Simulation summary

At the r2SCAN level, an In atom (bonded to 6 O; 3.95 Å from the defect) at an O vacancy (charge +2; the missing O was bonded to 1 In, 1 Ga and 1 Zn; nearest metals In at 2.1 Å, Zn at 2.2 Å, Ga at 2.4 Å, Zn at 2.9 Å and Zn at 3.0 Å) in non-crystalline InGaZnO4 (remark: such values missed their lab check, which had only other elements; a learned potential made the glass) shows a quadrupole coupling C_Q of ¹¹⁵In of 314 MHz and a field-gradient asymmetry η of 0.18.